DFT results

We ran r2SCAN on r2SCAN+rVV10 geometries on a surface F atom (bonded to Si of the adsorbate; 0.1 Å below the adsorbate-free surface's top heavy atom) beside reacted trisilylamine (split into FH8NSi3 (with F from the slab, with no bond to the surface) and H (on Si)) on fluorine-passivated Si(100)-2×1 surface with a single F on every dimer atom (0.85 nm⁻² coverage) (remark: other products may be lower) and found that its net Bader charge of the fluorine atom in the ground state is -0.87 e and its atoms-in-molecules (AIM) charge on F with the core vacancy present and its charge counted is -0.05 e.

When fluorine in an interstitial position (F_i) in TiTaN2 (I41/amd, No. 141) (most stable site, F next to 1 Ti and 2 Ta and 4 N, host N displaced off the lattice sites) is calculated with r²SCAN (remark: the real crystal is probably full of vacancies, unlike this ideal one), the q_Bader(F) is -0.83 e and the V_Bader(F) is 8.6 Å³.

We ran r2SCAN on r2SCAN+rVV10 geometries on an F atom (in F5W; bonded to W; F-W 1.87 Å) of the adsorbed product of the step WF6 → WF5* + F* on (0001) face of ruthenium with 25% of its hcp hollows filled by oxygen in a 2×2 superstructure (0.99 nm⁻² coverage) (remark: the product may have lower forms) and found that its net Bader charge of the fluorine atom in the ground state is -0.61 e, its atoms-in-molecules (AIM) charge on F with the core vacancy present and its charge counted is 0.04 e and its adsorbate Bader electron gain in the core-hole state (overstates charge transfer) is 0.76.

We ran r²SCAN on the sulfur–fluorine complex (SN–FN) in hexagonal gallium(III) nitride (charge +1, atom: F with 3 Ga at 1.92 to 2.41 Å, part of the defect) and found that its net Bader charge on F in the ground state is -0.84 e.

We ran r²SCAN on the magnesium–fluorine complex (MgZr–FO) in m-zirconium oxide (charge -1, on the O site with 3 Zr at 2.05 to 2.16 Å, atom: F with 1 Mg at 2.17 Å, 2 Zr at 2.17 to 2.26 Å and 4 O at 2.57 to 2.78 Å, part of the defect) and found that its net Bader charge on F in the ground state is -0.82 e.

When an F atom (bonded to 3 Ta of the surface; one of 2 alike) of reacted MoF6 (split into F4Mo (on Ta) and 2 × F (on Ta)) on adsorbate-free Ta(110) (0.81 nm⁻² coverage) is calculated with r2SCAN on r2SCAN+rVV10 geometries (remark: other products may be lower), the net Bader charge of the fluorine atom in the ground state is -0.77 e, the atoms-in-molecules (AIM) charge on F with the core vacancy present and its charge counted is -0.09 e and the adsorbate Bader electron gain in the core-hole state (overstates charge transfer) is 0.37.

When an F atom (in C4F5; bonded to C; F-C 1.39 Å; one of 4 alike) of reacted hexafluorobutadiene (split into F (on Ga) and C4F5 (on Ga and O)) on bare β-Ga2O3(010) (coverage 0.73 per nm²) is calculated with r2SCAN on r2SCAN+rVV10 geometries (remark: the surface is metastable, as it has a lower form; other products may be lower), the net Bader charge of the fluorine atom in the ground state is -0.66 e, the atoms-in-molecules (AIM) charge on F with the core vacancy present and its charge counted is 0.06 e, the adsorbate Bader electron gain in the core-hole state (overstates charge transfer) is 0.36 and the range of initial-state F 1s core-level shifts among like atoms (max − min) is 0.23 eV.

We ran r2SCAN on r2SCAN+rVV10 geometries on an F atom (bonded to As of the surface) of reacted F2 (split into F (on As) and F (on Ga)) on clean (110) surface of GaAs (0.74 nm⁻² coverage) (remark: other products may be lower) and found that its net Bader charge of the fluorine atom in the ground state is -0.66 e, its atoms-in-molecules (AIM) charge on F with the core vacancy present and its charge counted is 0.01 e and its adsorbate Bader electron gain in the core-hole state (overstates charge transfer) is 0.31.

When an F atom (in F5W; bonded to W; F-W 1.85 Å; one of 3 alike) of reacted WF6 (split into F5W (on Ge and Si) and F (on Si)) on clean Si0.5Ge0.5(100)-p(2×2) with buckled dimers (0.82 nm⁻² coverage) is calculated with r2SCAN on r2SCAN+rVV10 geometries (remark: one random arrangement of the alloy; other products may be lower; less sure, as electrons probably drifted into a level that the hole pulls down), the atoms-in-molecules (AIM) charge on F with the core vacancy present and its charge counted is 0.03 e and the adsorbate Bader electron gain in the core-hole state (overstates charge transfer) is 0.58.

We ran r2SCAN on r2SCAN+rVV10 geometries on an F atom (bonded to C; F-C 1.33 Å; one of 6 alike) of intact adsorbed octafluorocyclobutane on bare β-Si3N4(0001) (coverage 0.67 per nm²) (remark: the surface is metastable, as it has a lower form; at best metastable, as a reacted form is lower; less sure, as electrons probably drifted into a level that the hole pulls down) and found that its atoms-in-molecules (AIM) charge on F with the core vacancy present and its charge counted is 0.08 e and its adsorbate Bader electron gain in the core-hole state (overstates charge transfer) is 0.12.

We ran r2SCAN on r2SCAN+rVV10 geometries on an F atom (bonded to C; F-C 1.42 Å; one of 3 alike) of intact adsorbed hexafluorobutadiene on TaN(100) (cubic, clean, distorted) (0.65 nm⁻² coverage) (remark: the thin slab distorts; the surface is metastable, as it has a lower form; at best metastable, as a reacted form is lower) and found that its net Bader charge of the fluorine atom in the ground state is -0.67 e, its atoms-in-molecules (AIM) charge on F with the core vacancy present and its charge counted is 0.01 e, its adsorbate Bader electron gain in the core-hole state (overstates charge transfer) is 0.50 and its range of initial-state F 1s core-level shifts among like atoms (max − min) is 0.53 eV.

We ran r2SCAN on r2SCAN+rVV10 geometries on an F atom (bonded to Mo; F-Mo 1.85 Å; one of 3 alike) of intact adsorbed MoF6 on hydroxylated m-HfO2(001) slab with 7.6 bridge-bonded OH per nm² of surface (0.95 nm⁻² coverage) (remark: at best metastable, as a reacted form is lower) and found that its net Bader charge of the fluorine atom in the ground state is -0.53 e and its range of initial-state F 1s core-level shifts among like atoms (max − min) is 0.60 eV.

When an added fluorine atom in amorphous Ru70Ta30 (in one cell, at the most stable site, with nearby atoms Ta 2.08, Ta 2.10, Ru 2.33, Ru 2.35 Å away) is calculated with r²SCAN (remark: a learned potential made the glass), the partial charge on fluorine from Bader analysis is -0.80 e, the approx. partial volume V_F is 7.9 Å³ and the maximum atomic displacement in the host (occurring for Ta) is 0.93 Å.

When an F atom (in F6Mo; bonded to Mo, and to Zn of the surface; one of 3 alike) of reacted MoF6 (turned into F6MoO (with O from the slab, on Zn)) on hydroxylated wurtzite ZnO(10-10), with 3.0 terminal OH, 3.0 bridging OH and 3.0 H2O per nm² (coverage 0.75 per nm²) is calculated with r2SCAN on r2SCAN+rVV10 geometries (remark: other products may be lower), the net Bader charge of the fluorine atom in the ground state is -0.73 e, the atoms-in-molecules (AIM) charge on F with the core vacancy present and its charge counted is -0.03 e, the adsorbate Bader electron gain in the core-hole state (overstates charge transfer) is 0.25 and the range of initial-state F 1s core-level shifts among like atoms (max − min) is 0.22 eV.

We ran r2SCAN on r2SCAN+rVV10 geometries on an F atom (bonded to Al of the surface) of reacted CF2 (split into C (on Al and N) and 2 × F (on Al)) on AlN(0001), with three F for every four top Al atoms (coverage 1.00 per nm²) (remark: the slab has an unscreened polarization field; other products may be lower) and found that its net Bader charge of the fluorine atom in the ground state is -0.86 e, its atoms-in-molecules (AIM) charge on F with the core vacancy present and its charge counted is -0.02 e and its adsorbate Bader electron gain in the core-hole state (overstates charge transfer) is 0.12.